Formula; Space group; System; Method; Remark; Result
tetragonal Sr₂AlO₃H; I4mm, tetragonal; at 12 GPa; DFT-PBEsol; -; static dielectric constant 10.1
tetragonal ordered Sr₀.₅Ca₀.₅Cl₂; P4/mmm, tetragonal; superlattice period 1 + 1; DFT-r2SCAN; -; volume 26.7 Å³ per atom
rhombohedral Mg₄HgSSe₄; R3m, rhombohedral; -; DFT-r2SCAN; without LO-TO splitting; highest zone-center phonon frequency 367 cm⁻¹
monoclinic Zr₈AgAuIn₂; C2/m, monoclinic; ε_biax = +3% in the (001) plane; HISS+SOC; -; calculated band gap 0.00 eV